Simulation summary

r2SCAN+rVV10 gives V2SiSe5 in #2 a total magnetic moment per atom of 0.31 μB/atom.